Task: estimate the WC result for Pb5Ge3O11 (space group P3) (remark: doubtful: it includes the strain energy of another functional's geometry).
Answer: ΔH_f -1.4 eV atom⁻¹

Task: estimate the r2SCAN+rVV10 result for a nanosheet of NiPSe3 (space group C2/m) (2 layers) (remark: not the ground state).
Answer: magnetic moment 0.4 μB/atom

Task: estimate the rev-vdW-DF2 result for TeO2 (space group Pmc21).
Answer: optical transition energy (median) 5.707 eV

Q: What does DFT-LDA give for the (010) surface of Cu2SiS3 (space group Imm2) (10.8 Å film)?
A: The ionization potential is 4.9 eV.

Q: What does r2SCAN meta-GGA give for the (110) surface of Ga2SiSe (space group I-42d) (4.0 Å film)?
A: The γ_surf is 0.6 J/m².

Task: estimate the MACE-MPA-0 (machine-learned potential) result for Ca2YAg (space group P4mm).
Answer: C44 17.33 GPa, ν (Hill average) 0.256, longitudinal wave velocity of the polycrystalline aggregate 3.661 km s⁻¹, transverse elastic wave velocity in the polycrystal 2.098 km s⁻¹ and Debye temperature Θ_D from the average sound velocity 217.2 K

Task: estimate the DFT (PBEsol) result for the (010) surface of FePd2Ni6 (space group C2/m) (5.3 Å film).
Answer: DOS within ~0.2 eV of E_F 1.454 states/eV per atom, degree of spin polarisation around E_F -66.70 % and largest on-site spin moment 3.146 μ_B

Task: estimate the DFT (PBEsol) result for F substituting for C (FC) in Ti3TaC (space group C2/m) (1 in 6).
Answer: DOS within ~0.4 eV of E_F 1.089 states/eV per atom